thortveitite (Sc2Si2O7) (C2/m) was studied in hybrid DFT (HSE06), where its absolute Raman efficiency of the dominant line above 50 cm⁻¹ at the HSE06 level equals 22.8 10⁻⁹ per cm and steradian, its total Raman scattering efficiency above 50 cm⁻¹ (HSE06, LO modes excluded) equals 132.9 10⁻⁹ per cm and steradian, its area of the dominant Raman line normalised to that of the whole spectrum, from the HSE06 hybrid functional equals 17 % and its highest Γ-point phonon frequency without LO–TO splitting (HSE06) equals 1163 cm⁻¹. Within hybrid DFT (HSE06), RuSbS (P21/c) is found to have an absolute Raman efficiency of the dominant line above 50 cm⁻¹ at the HSE06 level of 3881.4 10⁻⁹ per cm and steradian, a total Raman scattering efficiency above 50 cm⁻¹ (HSE06, LO modes excluded) of 15841.1 10⁻⁹ per cm and steradian, an area of the dominant Raman line normalised to that of the whole spectrum, from the HSE06 hybrid functional of 25 % and a highest Γ-point phonon frequency without LO–TO splitting (HSE06) of 429 cm⁻¹.